Simulation summary

Q: What does r2SCAN+rVV10//rev-vdW-DF2 give for the SiH3SiHSiH3 adsorbate on a tetragonal MoSi2(112) slab with Si termination and a pre-existing Mo adlayer of 19.4 atoms nm⁻² (1.24 nm² cell) (remark: the same calculation in rev-vdW-DF2 missed its lab check on clean surfaces; the surface itself rearranges; a bond is so stretched that an adsorbate may be little more than its pieces; the layer rearranges into a lower form than its reference; an adsorbed state may be short-lived)?
A: The E_form using SiH4 gas and H2 gas as references is -5.65 eV and the ΔΔE_ads vs. clean surface (positive = weaker binding) is -4.56 eV.

Task: estimate the r2SCAN-D4//ωB97X-D3(BJ) result for the RuHCl2 + H⁺ + 2e⁻ channel in the electron ionization of gas-phase RuH2Cl2 (remark: not checked against measurements).
Answer: reaction threshold energy from thermochemistry at 0 K 16.15 eV

Task: estimate the HSE06 on r2SCAN geometries result for an O atom (bonded to 3 In and 1 Zn; 3.87 Å from the defect) at interstitial H (charge -1; as H on metal; nearest metals In at 1.8 Å, In at 2.0 Å, In at 2.4 Å, In at 3.2 Å and In at 3.6 Å) in amorphous In-Ga-Zn oxide (In:Ga:Zn = 4:1:1) (remark: such values missed their lab check; a learned potential made the glass; the structure isn't a minimum in HSE06; usually not the lowest form at this charge; includes a lasting rearrangement of the glass).
Answer: C_Q(¹⁷O) 2.39 MHz

Q: What does PBE0-D3(BJ) on r2SCAN+rVV10 geometries give for the reaction Ti-O + H2O → Ti-OH + H-O of one molecule with one Ti-O bond in amorphous TiO2 (at one 1.88 Å bond picked for a low transition state, with the attacked Ti bonded to 5 O, and the leaving O to 3 Ti at angles of 101° and 127° to the bond) (remark: not checked against measurements; a learned potential made the glass; other bonds change too; the search is unsure in glasses with a metal)?
A: The reactant complex energy with respect to the isolated molecule and the empty glass is -0.90 eV.

Q: What does ωB97M-V/SMD//B3LYP-D4 give for the aqueous cleavage of the Si-C bond of Si(OH)3-CH2SiH3 (a cluster model of SiC or SiCO) by water (3 further explicit waters, in pure water, an alternative to the lowest path found, dissociative path) (remark: this method missed its lab check)?
A: The ΔG‡(25 °C, largest rise from reactants or any earlier minimum) is 201.2 kJ/mol.

Task: estimate the HSE06 result for an O vacancy near the interface of amorphous Al2O3 on bixbyite In2O3(001) (0.1 Å into the amorphous Al2O3 from interface 1, at a site bonded to 2 Al + 2 In) (remark: one site in one model).
Answer: net spin polarization N↑ − N↓ in charge state +2 0.00 μB and shortest Al-In distance across the vacancy in charge state +2 3.32 Å

Q: What does harmonic transition-state theory on r2SCAN+rVV10//rev-vdW-DF2 give for the reaction Ru(CF3C(O)CC(CF3)O)(hfac)* → Ru(hfac)* + CF3C(O)CC(CF3)O* on Ru(0001) (hfac: hexafluoroacetylacetonate) (remark: the same calculation in rev-vdW-DF2 missed its lab check on barriers; the barrier may be too low, as DFT didn't follow the whole path; DFT didn't follow the whole path)?
A: The decadic logarithm of the forward rate coefficient in s⁻¹ at 200 °C is 2.6, the decadic logarithm of the forward rate coefficient in s⁻¹ at 300 °C is 4.6, the decadic logarithm of the forward rate coefficient in s⁻¹ at 400 °C is 6.0 and the log10(k_rev/s⁻¹) at 300 °C, per site at unit coverages is 5.4.

Task: estimate the r2SCAN result for C at the coincidence interface of Rh(111) with Ta-terminated WC-type TaN(0001) (one solute atom per 1.00 nm², matched at 16:13 surface cells, rotated by 13.9°, TaN strained by 1.5% and 1.5%) (remark: not checked against measurements; an idealized interface, with no sites tried inside the TaN; the host has moments that may be an artifact; the conductor would break within itself first).
Answer: free surface segregation energy, bulk Rh interstitial site → Rh fracture surface (negative when surface-bound) -0.78 eV

Q: What does LDA give for tetragonal (P42/nmc) Hf0.5Zr0.5O2 with Ti on 6.25% of the cation sites (clamped to the polar phase's (001) plane at -2% biaxial strain, in its own lowest orientation, one quasi-random Hf15Zr15Ti2O64 cell) (remark: not checked against measurements)?
A: The orientationally averaged ε∞ is 5.52.

Task: estimate the binary-encounter-Bethe (BEB) theory on Hartree-Fock orbitals with an ωB97M-V threshold result for gaseous Si(NMe2)2(NEtMe) (name: bis(dimethylamido)(ethylmethylamido)silicon) (remark: not checked against measurements).
Answer: ⟨σ_ion v⟩ for Maxwellian electrons at kT_e = 2 eV 1.4e-15 m³/s, ⟨σ_ion v⟩ for Maxwellian electrons at kT_e = 3 eV 7.4e-15 m³/s, ⟨σ_ion v⟩ for Maxwellian electrons at kT_e = 5 eV 4e-14 m³/s and ⟨σ_ion v⟩ for Maxwellian electrons at kT_e = 10 eV 2e-13 m³/s

Q: What does r2SCAN give for an O atom (bonded to 3 In and 1 Ga; 3.11 Å from the defect) at an O vacancy holding two H (charge 0; as two H on metals; the missing O was bonded to 4 In; nearest metals In at 2.1 Å, In at 2.2 Å, In at 2.6 Å, In at 2.6 Å and In at 3.5 Å) in non-crystalline In-Ga oxide of metal composition In:Ga = 2:1 (remark: such values missed their lab check; a learned potential made the glass; the sign means little, as η is near 1)?
A: The C_Q(¹⁷O) is -2.51 MHz and the electric field gradient asymmetry parameter is 0.93.

Task: estimate the r2SCAN+rVV10 result for a loss peak (mostly the Si-H stretch of SiH3 bonded to O) in the infrared difference spectrum (after less before, reacting groups only, field normal to the surface, 20 cm-1 line width) of the step O-SiH3* + H2O → O-SiH2(OH)* + H2 (earlier: SiH3(NiPr2) binds at O-H and loses NiPr2 as HNiPr2) on α-cristobalite SiO2(101) surface with 4.9 single silanol groups per nm² (1.6 nm² cell) (remark: not checked against measurements; the product may have lower forms).
Answer: IIR lost per cell (one line of equal height) 25 km/mol

Task: estimate the HSE06 on r2SCAN+rVV10 geometries result for rock-salt Al0.75Sc0.25N co-doped with 2.08 at.% Zn and 2.08 at.% Si (cation basis) (stress-free, one quasi-random Al34Sc12SiZnN48 cell) (remark: the same calculation in r2SCAN+rVV10 missed its lab check).
Answer: ΔE vs. wurtzite (B4) 182.5 meV per formula unit

Task: estimate the rev-vdW-DF2 result for 4-atom Pt nanocluster on ML h-BN (unreacted with the surface) (remark: the same calculation in r2SCAN+rVV10 missed its lab check; a much lower form may have been missed; the flat form may be barely stable, or a saddle).
Answer: energy of the heaped or upright form less the flat-lying form -2.12 eV

Q: What does scalar-relativistic r2SCAN give for the isolated neutral B–Sb diatomic system (lowest electronic state found, relative to the separate atoms) (remark: not checked against measurements)?
A: The E_int at R = 0.9 Å is 73.95 eV, the E_int at R = 1 Å is 47.73 eV, the E_int at R = 1.1 Å is 30.89 eV, the E_int at R = 1.2 Å is 19.57 eV, the E_int at R = 1.3 Å is 11.79 eV and the E_int at R = 1.4 Å is 6.465 eV.

Task: estimate the ωB97M-V/SMD//B3LYP-D4 with no outer waters result for the aqueous conversion of [Zn(C3H4N2)(OH)(H2O)3]⁺ (trigonal bipyramidal, singlet, ligand bound by 1 ring N, protonated at ring N) to [Zn(C3H4N2)(OH)(H2O)2]⁺ (tetrahedral, singlet, ligand bound by 1 ring N, protonated at ring N) (balanced by liquid water; ligand, in any protonation state: imidazole) (remark: not checked against measurements).
Answer: standard Gibbs energy change at 25 °C -3.0 kJ/mol

Task: estimate the RPBE on rescaled r2SCAN geometries result for the V_Co–S complex in CoAl (space group Pm-3m, #221) (S next to 8 Al and 6 Co) (remark: not checked against measurements; run without spin, though r2SCAN would give the crystal moments; the small cell strains the interstitial, raising its energy).
Answer: ZPE-uncorrected E_bind(S_i–vacancy) with attraction taken as positive 3.02 eV and zero-point-corrected vacancy binding energy E_bind of interstitial S (ZPE from r2SCAN, positive when binding is favorable) 3.07 eV

Task: estimate the PBE0-D3(BJ) result for the gas-phase reaction Sn(iPr)Cl3 → SnHCl3 + propene (remark: not checked against measurements).
Answer: ΔH_rxn at 298 K 135.0 kJ/mol and molar reaction entropy Δ_rS_m at 298 K and 1 bar 164 J/(mol K)

Task: estimate the rev-vdW-DF2 result for an adlayer of Cp on Si/Ti-terminated C54-TiSi2(131) (axes a < b < c) (1.11 nm² cell).
Answer: Φ at 3.6 adsorbates per nm² 4.11 eV and mean atoms-in-molecules (Bader) net charge per adsorbate at 3.6 per square nanometre -0.53 e

Q: What does transition-state theory on rev-vdW-DF2//r2SCAN+rVV10 give for the reaction MoCl5 → MoCl4* + Cl* at a full inhibitor layer of ethanol (bound by EtOH → C2H5O* + ½ H2; 6.7 per nm²) on clean (100) surface of TiN (1.78 nm² cell, gas at 10 Pa) (remark: not checked against measurements; a product has no bond to the surface, and might desorb; an unconfirmed saddle; each molecule is taken to wait as the bound ion; the adsorbed precursor is ionized, so this holds only at about one per cell; the product can fall back, so it assumes a further step that takes 1 s; with estimated vibrations)?
A: The common logarithm of the net per-site reaction rate in s⁻¹ at 250 °C, competition from other reactions ignored is -5.4, the common logarithm of the net per-site reaction rate in s⁻¹ at 400 °C, competition from other reactions ignored is -7.5 and the common logarithm of the net per-site reaction rate in s⁻¹ at 550 °C, competition from other reactions ignored is -8.9.

Q: What does r2SCAN give for a Ga atom (neighbours O at 1.80, 1.83 and 1.94 Å; H at 1.58 Å; nearest metal Zn at 2.93 Å; 1.58 Å from the defect) at an O vacancy holding two H (charge +2; as one H on metal and a hydroxyl; the missing O was bonded to 1 In, 1 Ga and 2 Zn; nearest metals Ga at 1.8 Å, Zn at 2.1 Å, In at 2.5 Å, Zn at 2.9 Å and Zn at 3.5 Å) in In-Ga-Zn oxide (amorphous, 4:2:3 metal atomic ratio) (remark: not checked against measurements; a learned potential made the glass; without the cell's charged background, about 0.2 eV higher per unit of positive charge; with the core hole its sign may differ)?
A: The initial-state Ga 1s core-level shift (CLS) from the mean Ga binding energy in the defect-free film is 0.60 eV and the initial-state ΔBE(Ga 1s) vs. the same atom without the defect is 0.65 eV.

Q: What does ωB97M-V//ωB97X-D3(BJ) give for gaseous InCl(OiPr) (name: chloro(isopropoxo)indium) (remark: the ion is at best metastable)?
A: The change in cation energy upon geometry optimization from the neutral structure is -0.99 eV.

Task: estimate the PBEsol + non-self-consistent spin-orbit coupling on rescaled r2SCAN geometries result for a free-standing 0.57 nm diameter [100] nanowire of RuSi (space group Pm-3m) (6 atoms per repeat, as Ru3Si3, 300 K, current along the wire) (remark: not checked against measurements).
Answer: ballistic conductance G with a rigid -0.2 eV shift of the Fermi level 1.29 G₀, ballistic conductance G with a rigid -0.1 eV shift of the Fermi level 1.64 G₀, ballistic conductance G with a rigid +0.1 eV shift of the Fermi level 3.13 G₀ and ballistic conductance G with a rigid +0.2 eV shift of the Fermi level 4.31 G₀

Q: What does r2SCAN+rVV10 give for a vacuum-separated Hf0.5Zr0.5O2 (101) slab containing 8 cation planes and constructed from the non-centrosymmetric orthorhombic structure (space group Pca2_1) (polar axis c, Hf and Zr in alternate planes, with 1 H2O taken up on each face per 37 Å² cell) (remark: not checked against measurements)?
A: The energy of the parent bulk crystal relative to the bulk monoclinic (P21/c) phase is 38.7 meV per cation.

Q: What does r2SCAN give for a Ti atom (bonded to 1 C at 2.20 Å, 2 O at 2.21 to 2.51 Å and 2 Al at 2.64 to 2.93 Å; 0.3 Å outside the electrode's outer plane) in a stack of Ti3AlC(001)/m-HfO2(001)/Ti3AlC(001) stack (remark: one small model of the interface; the stack's own moments are left out)?
A: The titanium net charge from Bader partitioning of the ground-state density is 1.19 e.

Task: estimate the transition-state theory on ωB97M-V//r2SCAN+rVV10 result for the reaction NH2* + BuSH → SBu* + NH3 (BuSH = butanethiol) on amorphous Si2N2O with surface coverages of 1.7 nm⁻² for NH2, 3.4 nm⁻² for OH and 3.4 nm⁻² for NH (1.18 nm² cell, gas at 10 Pa) (remark: r2SCAN+rVV10 missed its lab check on sticking probabilities; its edge-sharing tetrahedra may be unusually reactive; one patch of a glass that a learned potential made; the slab has a lower form).
Answer: common logarithm of the net per-site reaction rate in s⁻¹ at 150 °C, competition from other reactions ignored -8.2, common logarithm of the net per-site reaction rate in s⁻¹ at 250 °C, competition from other reactions ignored -6.9, common logarithm of the net per-site reaction rate in s⁻¹ at 350 °C, competition from other reactions ignored -6.0 and common logarithm of the net per-site reaction rate in s⁻¹ at 450 °C, competition from other reactions ignored -5.3

Task: estimate the r2SCAN+rVV10 result for an adatom of H on free-standing monolayer PdSe2 (pentagonal) (remark: not checked against measurements).
Answer: binding energy of the free neutral atom to the sheet (positive if bound) 1.35 eV

Task: estimate the r2SCAN result for an O atom (bonded to 4 In; 3.40 Å from the defect) at an O vacancy holding one H (charge -1; as H on metal; the missing O was bonded to 3 In and 1 Ga; nearest metals Ga at 1.6 Å, In at 2.3 Å, In at 2.6 Å, In at 3.0 Å and In at 3.6 Å) in non-crystalline In-Ga oxide of metal composition In:Ga = 3:1 (remark: such values missed their lab check; a learned potential made the glass; it may ionize in a larger cell; metals trap two of the electrons, and in HSE06 such forms are almost never as stable as charge +1).
Answer: C_Q(¹⁷O) -2.96 MHz and electric field gradient asymmetry parameter 0.13

Task: estimate the PBEsol ΔSCF on r2SCAN+rVV10 geometries result for a Cl atom (in CH3Cl2Si; bonded to Si, and to Ir of the surface) of reacted SiMeCl3 (split into CH3Cl2Si (on Ir and O) and Cl (on Ir)) on p(2×2)-O/Ir(111) (0.25 ML, fcc hollow) (coverage 0.98 per nm²) (remark: not checked against measurements; other products may be lower).
Answer: core-level Cl 2p3/2 binding-energy shift (relative to Cl bonded to Si in gaseous SiMeCl3, after adding the adsorbate-free surface's work function) -1.36 eV

Q: What does r2SCAN+rVV10 with HSE06 band edges give for Sn(Se) in gamma-InSe (space group R3m, #160) (on the 3a site with 3 In neighbours at a mean 2.65 Å, in the growth that favours it most, with chemical potentials relative to the elements of -0.15 eV for Sn and -1.31 eV for Se) (remark: not checked against measurements)?
A: The formation energy in the -1 charge state with the Fermi level at the valence band maximum is 2.48 eV and the formation energy in the -2 charge state with the Fermi level at the valence band maximum is 3.61 eV.

Task: estimate the r2SCAN+rVV10 result for SOCl2 adsorption on OH- and H-covered Si(100)-2×1, one OH and one H per dimer, all OH on the same side of the row (coverage 0.85 per nm², intact) (remark: at best metastable, as a reacted form is lower in r2SCAN+rVV10).
Answer: net Bader charge of the adsorbate -0.05 e and vacuum level shift ΔE_vac due to adsorption 0.13 eV

Task: estimate the r2SCAN result for Cu(i) migration in rutile SnO2 (path: the lowest for long-range travel along one line, charge +2) (remark: not checked against measurements).
Answer: activation barrier for hopping 0.32 eV and migration volume (positive if pressure raises the barrier) 0.8 Å3